Calculated properties

1. SrSmFeO4 (I4mm): HSE06 with independent particles Abbe number on HSE06's bands 25.3, electronic permittivity by independent particles on HSE06's bands 4.18, absorption coefficient at 193 nm on HSE06's bands 50.96 per μm
2. MnRb2F5 (P4/mmm): HSE06 with independent particles Abbe number on HSE06's bands 62.9, electronic permittivity by independent particles on HSE06's bands 2.05, absorption coefficient at 193 nm on HSE06's bands 1.48 per μm
3. MoKRb2Cl6 (Fm-3m): HSE06 with independent particles Abbe number on HSE06's bands 34.4, electronic permittivity by independent particles on HSE06's bands 2.73, absorption coefficient at 193 nm on HSE06's bands 41.05 per μm
4. MnCa3O4 (C2/m): HSE06 with independent particles Abbe number on HSE06's bands 41.1, electronic permittivity by independent particles on HSE06's bands 3.39, absorption coefficient at 193 nm on HSE06's bands 24.77 per μm